Simulation summary

1. CsRb2PuCl8 (P2/m): r2SCAN+rVV10 volume per atom 36.0 Å3/atom
2. ordered RhSb₀.₇₅As₀.₂₅ (Pm): r2SCAN C_abs/V of a small sphere in water (400–700 nm) 13 μm²/μm³, C_abs/V of a small sphere in water (700–1350 nm) 5.0 μm²/μm³
3. Ba₄Mg₃Zn₂ (C2/m): r2SCAN enthalpy of formation -0.09 eV per atom
4. Mg₅Ga (Cmmm): r2SCAN NN Mg–Ga separation 3.03 Å, NN Mg–Mg separation 3.03 Å